HSE gives rhombohedral ZnSc₂O [R3̄m, No. 166] (constrained to the MgSc₂O lattice) an elastic constant C13 of 19.76 GPa, an elastic constant C33 of 83.86 GPa, an elastic constant C44 of 40.63 GPa, a Poisson's ratio (Hill average) of 0.181, a longitudinal speed of sound in a polycrystal of 5.330 km/s and a transverse speed of sound in a polycrystal of 3.325 km/s.
HSE predicts that tetragonal Mn₂PtNiN [P4/mmm, No. 123] (under 10 GPa pressure) has an elastic constant C13 of 128.3 GPa, an elastic constant C33 of 425.0 GPa, an elastic constant C44 of 96.13 GPa, a largest spin moment on one atom of 3.645 μB, a Poisson's ratio (Hill average) of 0.281 and a longitudinal speed of sound in a polycrystal of 5.881 km/s.